DFT results

Task: estimate the HSE06 result for tetragonal beryllium dihydroxide [#137].
Answer: calculated direct band gap 6.64 eV